DFT results

TASK gives a Si vacancy (V_Si) near the interface of SiO2 with the polar basal faces of 4H-SiC (3.2 Å into the 4H-SiC from interface 1, the Si face, (0001), of 4H-SiC against SiO2) (remark: one site in one model; a metastable level in HSE06; the defect moves or rebonds away from this site; the same calculation in HSE06 missed its lab check) a transition level above valence band of 4H-SiC (+1/0) of 1.90 eV and a transition level above valence band of 4H-SiC (0/-1) of 0.41 eV.